Computed values

Within transition-state theory with Eckart tunneling on ωB97M-V//ωB97X-D3(BJ), the protonolysis reaction B(CH3)3(g) + PH3(g) → CH3B(CH3)PH2(g) + CH4(g) (remark: this method missed its lab check on rates) is found to have a log10 of the bimolecular rate constant in cm³/(molecule·s) at 100 °C (high-pressure limit) of -31.4, a log10 of the bimolecular rate constant in cm³/(molecule·s) at 200 °C (high-pressure limit) of -27.7, a log10 of the bimolecular rate constant in cm³/(molecule·s) at 300 °C (high-pressure limit) of -25.2 and a log10 of the bimolecular rate constant in cm³/(molecule·s) at 400 °C (high-pressure limit) of -23.4.
Within DFT (PBEsol), a 4-atom copper cluster adsorbed on the (2×1)-reconstructed Si(100) surface passivated by one NH2 and one H per dimer, with all NH2 aligned on one side of the row (lowest form found, unreacted with the surface) (remark: the same calculation in r2SCAN+rVV10 missed its lab check; an atom lies within the surface; includes a change of depth between the clusters; rests on an intact structure that is metastable against reacting with the surface) is found to have an energy required to break up into separate 2- and 2-atom clusters on the surface of 0.92 eV.
Within LC-ωPBE-D3(BJ)/SMD//B3LYP-D4 with no outer waters, the aqueous conversion of [Ce(H3SiO4)(OH)(H2O)6]²⁺ (square antiprismatic, singlet, ligand bound by 1 O, protonated at O ×3) to [Ce(H3SiO4)(OH)(H2O)5]²⁺ (capped trigonal prismatic, singlet, ligand bound by 1 O, protonated at O ×3) (balanced by liquid water; ligand, in any protonation state: silicate) (remark: not checked against measurements) is found to have a ΔG°(25 °C) of -4.3 kJ/mol.
Within rev-vdW-DF2//r2SCAN+rVV10, the reaction Sc* + 3 F* + 3 CH3COOH(g) → Sc vacancy + Sc(CH3COO)3(g) + 3 HF(g) at a top Sc atom (originally bonded to 5 F) on ScF3(100) at its fivefold site (1.62 nm² cell) (remark: r2SCAN+rVV10 missed its lab check on which materials etch; includes a rearrangement of the surface; the vacancy's form may be peculiar to r2SCAN+rVV10) is found to have an energy change of the overall reaction per etched atom of 4.68 eV.